Simulation summary

Within r2SCAN + SOC, trigonal Rb3Mg2SnF9 (space group #164) is found to have a SOC-induced valence-band spin splitting of 0.00 meV, a coefficient α of the SOC-induced valence-band spin splitting of 0.00 eV Å, a SOC-induced conduction-band spin splitting of 0.00 meV and a conduction-band spin-splitting coefficient α of 0.00 eV Å.